Simulation summary

[PBEsol+DMFT] Y5Mn3Sb8 (R-3m): largest local d moment surviving at long times in the paramagnet = 3.952 μ_B, largest instantaneous d-shell magnetic moment = 4.044 μ_B
[PBEsol+DMFT] Sr2NiO2ClI (I4mm): largest local d moment surviving at long times in the paramagnet = 1.838 μ_B, largest instantaneous d-shell magnetic moment = 1.883 μ_B
[PBEsol+DMFT] ZrFeCoGa (F-43m): largest local d moment surviving at long times in the paramagnet = 0.218 μ_B, largest instantaneous d-shell magnetic moment = 1.699 μ_B, quasiparticle mass renormalization = 1.484
[PBEsol+DMFT] BaVMnP2 (I-4m2): largest local d moment surviving at long times in the paramagnet = 1.909 μ_B, largest instantaneous d-shell magnetic moment = 2.601 μ_B
[PBEsol+DMFT] TaMnNi2 (P4/mmm): largest local d moment surviving at long times in the paramagnet = 1.346 μ_B, largest instantaneous d-shell magnetic moment = 2.279 μ_B, quasiparticle mass renormalization = 2.510
[PBEsol+DMFT] Fe3CoNi4 (P4/mmm): largest local d moment surviving at long times in the paramagnet = 2.096 μ_B, largest instantaneous d-shell magnetic moment = 2.516 μ_B
[PBEsol+DMFT] MnFeCo2Ni (Fmm2), under biaxial strain of +1.2% in the (001) plane: largest local d moment surviving at long times in the paramagnet = 1.905 μ_B, largest instantaneous d-shell magnetic moment = 2.663 μ_B
[PBEsol+DMFT] Ni4In5 (I4/mmm): largest local d moment surviving at long times in the paramagnet = 0.122 μ_B, largest instantaneous d-shell magnetic moment = 0.983 μ_B, quasiparticle mass renormalization = 1.536
[PBEsol+DMFT] TiTa2SnC4 (R3m): largest local d moment surviving at long times in the paramagnet = 0.039 μ_B, largest instantaneous d-shell magnetic moment = 1.481 μ_B, quasiparticle mass renormalization = 1.018
[PBEsol+DMFT] Rh2Ni12CuAg (Cmmm): largest local d moment surviving at long times in the paramagnet = 0.347 μ_B, largest instantaneous d-shell magnetic moment = 1.218 μ_B, quasiparticle mass renormalization = 2.126
[PBEsol+DMFT] L12 TaCo3 (Pm-3m), +0.75% [001]/[110] shear strain: largest local d moment surviving at long times in the paramagnet = 0.215 μ_B, largest instantaneous d-shell magnetic moment = 1.439 μ_B, quasiparticle mass renormalization = 1.484
[PBEsol+DMFT] VMo5ZrN7 (R3m): largest local d moment surviving at long times in the paramagnet = 0.712 μ_B, largest instantaneous d-shell magnetic moment = 1.880 μ_B, quasiparticle mass renormalization = 1.438